We ran MACE-MPA-0 (machine-learned potential) on Sc₄GeSe₂S in P2/m and found that its energy of formation is -1.52 eV per atom. When ordered Mg₀.₅Zn₀.₅Se in P4̄m2 (+0.75% biaxial strain in the (001) plane) is calculated with mBJ, the calculated smallest direct gap is 3.196 eV. When Pt₃Mg₂Cu in P3̄m1 is calculated with MACE-MPA-0 (machine-learned potential), the elastic constant C44 is 49.56 GPa, the Poisson's ratio (Hill average) is 0.351, the longitudinal speed of sound in a polycrystal is 4.030 km/s, the transverse speed of sound in a polycrystal is 1.932 km/s and the elastic Debye temperature is 259.6 K. When Ag2Au3Zn in P4/mmm is calculated with GGA-PBEsol, the calculated band gap is 0.00 eV. When BaAgAuF₆ in C2 is calculated with GGA-PBEsol (remark: doubtful), the mean electronic relative permittivity is 5.635 and the long-wavelength refractive index (mean over directions) is 2.374. When CdZn₅STe₄Se in Cm is calculated with r²SCAN, the energy of formation is -0.63 eV per atom. We ran r²SCAN on In₂Al₃PAs₄ in I4̄m2 (+1.2% shear strain between [001] and [100]) and found that its energy relative to the unstrained cell is 0.539 meV/atom and its shear stress is 0.589 GPa. When aluminum orthoarsenate in P2/c is calculated with HSE, the bulk modulus is 251 GPa. Measurements on AlAsO4 (trigonal, P3121) find a bulk modulus of 36 GPa. When Sr₂Ca₂Bi₂S in I4/mmm (-3% uniaxial strain along [001]) is calculated with PET-MAD-S 1.6 (machine-learned potential), the volume is 33.6 Å³ per atom. When TiAg₃ in P6₃/mmc (+2% biaxial strain in the (0001) plane) is calculated with EAM (force field) (remark: without LO-TO splitting), the top optical phonon is 214 cm⁻¹. When Sc₂ZrGa in P4/mmm is calculated with GGA-PBEsol, the volume is 20.5 Å³ per atom. We ran GGA-PBEsol on TiAsSe in C2/m (remark: doubtful: it relaxed to a cell whose proportions differ from the given one's by over 8%) and found that its volume is 17.4 Å³ per atom.